First-principles data

r²SCAN predicts that Ca4Sb6O19 [I23] has an energy offset between the first and second valence bands of 0.03 eV.

r2SCAN+rVV10 predicts that C16H15N3O2S [P-1] has an energy offset between the first and second valence bands of 0.01 eV.

r²SCAN gives NaCuH3 [P-1] an energy offset between the first and second valence bands of 0.13 eV.

r²SCAN predicts that KNaZn2P2 [P-3m1] has an energy offset between the first and second valence bands of 0.00 eV.